According to DFT (r2SCAN), the Mg2AgGa3 (101) surface (Cmcm, #63) has a work function of 3.9 eV.

At the DFT (r2SCAN) level, the KPd3Hg2 (21-30) surface (P6/mmm, #191) shows a work function of 3.3 eV.

According to DFT (r2SCAN), the NdAg6Zn6 (100) surface (Immm, #71) has a work function of 4.1 eV.

At the DFT (r2SCAN) level, the (02-21) surface of Zr2CoAl3 (R-3m) shows a work function of 4.0 eV.

According to DFT (r2SCAN), the B2 HfOs (100) surface has a work function of 3.3 eV.

At the DFT (r2SCAN) level, the Sc3CuAl3Si2 (30-31) surface (P-62m, #189) shows a work function of 4.1 eV.

According to r2SCAN+rVV10, the LiTeBr4 (131) surface (Cccm, #66) has a work function of 5.9 eV.

According to r2SCAN+rVV10, the C14 ScRu2 (10-11) surface has a work function of 3.8 eV.

According to DFT (PBEsol), the (001) surface of HfVGe (P4/nmm) has a work function of 3.1 eV.

At the DFT (r2SCAN) level, the Sc2AlH2 (01-11) surface (P-3m1, #164) shows a work function of 3.5 eV.

According to DFT (r2SCAN), the TcNi2 (012) surface (Immm, #71) (no spin) has a work function of 5.1 eV.

At the DFT (r2SCAN) level, the (021) surface of Li3Sr2Ge5 (Ibam) shows a work function of 3.4 eV.